crystal & symmetry & system & theory & remark & result & observed \\
\hline
D022 tantalum trialuminide & - & +2.25% shear strain between [100] and [001] & HSE06 & - & minimum optical phonon frequency ω_min at the Γ point (imaginary modes negative) 165.2 cm-1 & - \\
Al2ScN3 & P-6m2 & - & DSH & - & theoretical energy band gap 4.1 eV & - \\
TaTi3C & Pm-3m & - & r²SCAN & - & E_form -0.3 eV/atom & - \\
AuNi4 & R-3m & - & r²SCAN & - & minimum optical phonon frequency ω_min at the Γ point (imaginary modes negative) 54.12 cm-1 & - \\
Si7C & Amm2 & on the lattice of Ge7C & HSE06 & - & minimum optical phonon frequency ω_min at the Γ point (imaginary modes negative) 129.3 cm-1 & - \\
ZnLiKTe2 & I-4m2 & - & LDA & - & theoretical energy band gap 1.6 eV & - \\
LuLiOS & P4/nmm & - & PBEsol & without LO-TO splitting & ω_max(Γ) 575 cm-1 & - \\
LiTaTe2 & P63/mmc & - & PBEsol & - & minimum optical phonon frequency ω_min at the Γ point (imaginary modes negative) 31.39 cm-1 & - \\
AlIn3P3As & Amm2 & - & PBEsol & without LO-TO splitting & ω_max(Γ) 397 cm-1 & - \\
chalcopyrite SnBeP2 & - & - & r²SCAN & - & theoretical density 3.962 g/cm³; ⟨d_NN⟩ 2.278 Å; a-axis length 5.407 Å; lattice parameter c 10.88 Å; avg. NN distance at the Be site (4 neighbors) 2.199 Å & - \\
cubic BAs & F-43m & - & DD-RSH-CAM & - & theoretical energy band gap 1.9 eV & band gap = 1.8 eV (approximate value) \\
Hg4CsP2As & P4/mmm & - & optB88-vdW & - & minimum optical phonon frequency ω_min at the Γ point (imaginary modes negative) 19.43 cm-1 & - \\
Nb3Sn2S5Se5 & P3m1 & - & rVV10 & - & minimum optical phonon frequency ω_min at the Γ point (imaginary modes negative) 15.21 cm-1 & - \\
scheelite-type scandium vanadate & - & -1.5% biaxial strain in the (001) plane & r²SCAN & - & a-axis length 4.779 Å; lattice parameter c 10.78 Å; theoretical density 4.316 g/cm³; ⟨d_NN⟩ 1.792 Å; d_min(V–first shell) 1.720 Å; maximum first-shell bond length around vanadium 1.720 Å & unstrained ScVO4 (I41/amd): density = 3600 kg/m³ \\
ZnHgSe2 & Pmn21 & - & r²SCAN & - & minimum optical phonon frequency ω_min at the Γ point (imaginary modes negative) 18.20 cm-1; orientation-averaged phonon thermal conductivity at 300 K 1.161 W/(m·K); isotopically pure lattice thermal conductivity κ_pure at 300 K, averaged over x, y and z 1.170 W/(m·K) & - \\
BiRbSTe & R3m & - & PBEsol & - & minimum optical phonon frequency ω_min at the Γ point (imaginary modes negative) 54.61 cm-1 & - \\